Ni deposited on InGaAs$_{2}$(001)
functional: r²SCAN with HSE06 band edges
remark: this method failed a lab check: a barrier's change between two contacts on one III–V crystal; this method failed a lab check: a barrier's change between two nitrides or other such compounds on Si or Ge
n-type barrier height: 0.0912 eV
p-type barrier height: 0.428 eV